DFT (r2SCAN) gives substitutional N on an O site near the amorphous HfO2/amorphous InGa3Zn2O8 interface (z = 1.5 Å into a-InGa3Zn2O8 (z = 0 at interface 1), bonding neighbors: 2 Ga, 1 Hf) (remark: one site in one model; the glass itself may hold the carrier; a nearby site is lower; a lower state of another sort isn't counted; includes a wider rearrangement of the stack; not converged with the cell's size; an unsure charge correction; its depth differs with its charge; the same calculation in HSE06 missed its lab check) a transition level above valence band of amorphous InGa3Zn2O8 (+4/+3) of 1.69 eV.